Simulation summary

We ran MACE-MPA-0 (machine-learned potential) on Ca3Nb2TiO9 in P-3m1 (remark: without LO-TO splitting) and found that its highest optical phonon frequency at Γ is 726 cm^-1.

When Mo4CoRh in F-43m is calculated with HSE (remark: without LO-TO splitting), the highest optical phonon frequency at Γ is 291 cm^-1.

When potassium thallium tantalum selenide (KTl2TaSe4) in I-42m is calculated with GAM (remark: without LO-TO splitting), the highest optical phonon frequency at Γ is 254 cm^-1.

We ran EAM (force field) on the Fe-Co-Ni compound Fe5Co2Ni5 in C2/m (remark: without LO-TO splitting) and found that its highest optical phonon frequency at Γ is 305 cm^-1.